[optB86b-vdW] Ag1 Ti4 Zn1 Zr6 (I4/mmm, no. 139) (remark: doubtful: it includes the strain energy of another functional's geometry): formation energy = -0.03 eV per atom